Ti2CoPtSi2 (P21/m) by PBEsol → E_f -0.98 eV/atom
Hf2ZrW3N6 (P3) by LDA (remark: doubtful: it includes the strain energy of another functional's geometry) → E_f -1.44 eV/atom